| crystal | case | method | remark | reactive chemisorption energy, gas-phase reference (negative = exothermic) [eV] |
|---|---|---|---|---|
| InEt3 adsorbed on bare Cu(111) | coverage 0.67 per nm², reacted: split into InC4H10 (on Cu) and C2H5 (on Cu), 1 In-C bond opened | vdW-DF2 | the same calculation in r2SCAN+rVV10 missed its lab check; other products may be lower | -0.98 |
| BCl3 adsorbed on W(110), with half a layer of O in threefold hollows (2×1) | coverage 0.88 per nm², reacted: split into BCl2 (on O) and Cl (on W), 1 B-Cl bond opened | vdW-DF2 | not checked against measurements; other products may be lower | -1.22 |
| ZrCp(NMe2)3 adsorbed on dried amorphous SiO2, with strained, exposed Si and 1.4 free OH per nm² | coverage 0.69 per nm², reacted: split into ZrC9H17N2 (on O) and C2H6N (on Si), 1 Zr-N bond opened | HSE06-D3//r2SCAN+rVV10 | the same calculation in r2SCAN+rVV10 missed its lab check; one small patch, and a learned potential made the glass; the surface is metastable, as it has a lower form; other products may be lower | -4.15 |
| HfCl4 adsorbed on AlN(0001), with OH on three in four of the top Al atoms and H2O on the rest | coverage 1.00 per nm², reacted: split into HfCl3 (on O) and Cl (unbound), 1 Hf-Cl bond opened | rev-vdW-DF2//r2SCAN+rVV10 | not checked against measurements; the slab has an unscreened polarization field; the surface is metastable, as it has a lower form; other products may be lower | -2.17 |
| HCl/θ-TaN(0001) with a full monolayer of NH on the next-layer N positions | coverage 1.12 per nm², reacted: split into Cl (unbound) and H (on N), 1 Cl-H bond opened | vdW-DF2 | not checked against measurements; an idealized termination; other products may be lower | -0.24 |
| SiCl4 on hydroxylated wz-ZnO(0001) with 5.6 nm⁻² bridging OH | coverage 0.92 per nm², reacted: split into SiCl3 (on O) and Cl (on Zn), 1 Si-Cl bond opened | r2SCAN+rVV10 | not checked against measurements; the slab has an unscreened polarization field; other products may be lower | -3.51 |
| SF6 on the bare NiAl(110) surface | coverage 1.08 per nm², reacted: split into SF3 (on Ni) and 3 × F (on Al), 3 S-F bonds opened | vdW-DF2 | the same calculation in r2SCAN+rVV10 missed its lab check; other products may be lower | -5.74 |
| AsH3 on clean Co(0001) | coverage 1.19 per nm², reacted: split into As (on Co) and 3 × H (on Co), 3 As-H bonds opened | vdW-DF2 | the same calculation in r2SCAN+rVV10 missed its lab check; other products may be lower | -2.09 |
| dicobalt hexacarbonyl tert-butylacetylene adsorbed on Mo(110), with half a layer of O in threefold hollows (2×1) | coverage 0.55 per nm², reacted: 1 of its O on 2 Mo, 1 of its Co on 2 Mo, rearranged, and in the adsorbate 1 Co-C bond opened and 1 C-C and 1 Co-C bonds formed | r2SCAN+rVV10 | not checked against measurements; other products may be lower | -1.81 |
| Me2AlCl on bare Ni(100) | coverage 1.04 per nm², reacted: split into AlCH3 (on Ni), CH3 (on Ni) and Cl (on Ni), 1 Al-C and 1 Al-Cl bonds opened | rev-vdW-DF2 | the same calculation in r2SCAN+rVV10 missed its lab check; counts from the monomer, though the vapour can be largely dimers; other products may be lower | -2.53 |
| PCl3 on the 0.25 ML fcc-O (2×2) precovered Ir(111) surface | coverage 0.98 per nm², reacted: split into PCl2 (on Ir and O) and Cl (on Ir), 1 P-Cl bond opened | vdW-DF2 | not checked against measurements; other products may be lower | -2.01 |
| (3-dimethylaminopropyl)dimethylindium adsorbed on bare β-Ga2O3(010) | coverage 0.73 per nm², reacted: split into InC6H15N (on Ga and O) and CH3 (on Ga), 1 In-C bond opened | HSE06-D3//r2SCAN+rVV10 | not checked against measurements; the surface is metastable, as it has a lower form; other products may be lower | -3.64 |
| SiHCl3 adsorbed on amorphous Al2O3 with 7.2 OH per nm² | coverage 0.90 per nm², reacted: split into SiOH2Cl2 (with OH from the surface, unbound) and Cl (on Al), 1 Si-Cl bond opened | RPBE-D3//r2SCAN+rVV10 | not checked against measurements; one small patch, and a learned potential made the glass; the surface is metastable, as it has a lower form; other products may be lower | -1.24 |
| XeF2 adsorbed on hydroxylated monoclinic HfO2(-111), with 2.3 terminal OH, 2.3 bridging OH and 2.3 H2O per nm² | coverage 0.76 per nm², reacted: split into Xe (unbound) and 2 × F (on Hf), 2 Xe-F bonds opened | ωB97M-V//r2SCAN+rVV10 | not checked against measurements; other products may be lower | -3.09 |
| MoCl5 on the clean bixbyite Y2O3(111) surface | coverage 0.52 per nm², reacted: split into MoCl4 (on O and Y) and Cl (on Y), 1 Mo-Cl bond opened | ωB97M-V//r2SCAN+rVV10 | not checked against measurements; other products may be lower | -4.84 |
| EtSH adsorbed on bare NiSi(010), in the setting Pnma, whose b is the shortest axis | coverage 0.89 per nm², reacted: split into C2H5S (on Si) and H (on Si), 1 S-H bond opened | rev-vdW-DF2 | not checked against measurements; the thin slab distorts; the surface is metastable, as it has a lower form; other products may be lower | -2.15 |
| SiMe2(NMe2)2 adsorbed on bare RuO2(110) | coverage 0.85 per nm², reacted: split into SiC4H12N (on O) and C2H6N (on Ru), 1 Si-N bond opened | r2SCAN+rVV10 | this method missed its lab check; the slab's magnetism is unchecked; the slab's magnetism is probably much exaggerated; other products may be lower | -3.51 |
| Hf(NEt2)4 adsorbed on Ru(0001), with a full layer of H in fcc hollows | coverage 0.63 per nm², reacted: HfC16H41N4 (with H from the surface, unbound) | r2SCAN+rVV10 | not checked against measurements; other products may be lower | -1.67 |
| WCl6 on bare TiO2 anatase (101) | coverage 0.86 per nm², reacted: split into WCl5 (on O and Ti) and Cl (on Ti), 1 W-Cl bond opened | HSE06-D3//r2SCAN+rVV10 | not checked against measurements; other products may be lower | -2.23 |
| SiCl4 on clean Pt(111) | coverage 0.94 per nm², reacted: split into SiCl3 (on Pt) and Cl (on Pt), 1 Si-Cl bond opened | rev-vdW-DF2 | the same calculation in r2SCAN+rVV10 missed its lab check; other products may be lower | -1.48 |
| SF4 on the bare TiN(100) surface | coverage 0.86 per nm², reacted: split into SF (on Ti) and 3 × F (on Ti), 3 S-F bonds opened | vdW-DF2 | the same calculation in r2SCAN+rVV10 missed its lab check | -8.54 |
| NH2 adsorption complex on Si0.5Ge0.5(100)-(2x1) at an chlorine coverage of one atom per dimer atom | coverage 0.82 per nm², reacted: its N on 1 Ge and 1 Si, inserted into a surface bond, and in the surface 1 Ge-Si bond opened | HSE06-D3//r2SCAN+rVV10 | not checked against measurements; electrons probably enter the slab's conduction band, so it's sensitive to the cell and method; one random arrangement of the alloy; other products may be lower | -2.16 |
| SiCl4 adsorbed on germanium (100)-(2×1) with one OH and one H on every dimer, the OH groups lined up on the same side of the row | coverage 0.78 per nm², reacted: split into SiOHCl3 (with OH from the surface, unbound) and Cl (on Ge), 1 Si-Cl bond opened | ωB97M-V//r2SCAN+rVV10 | not checked against measurements; other products may be lower | -1.56 |
| HCl on fluorinated bixbyite In2O3(111) (3.4 bridging F/nm²) | coverage 0.56 per nm², reacted: split into Cl (on In) and H (on O), 1 Cl-H bond opened | rev-vdW-DF2//r2SCAN+rVV10 | not checked against measurements; other products may be lower | -1.50 |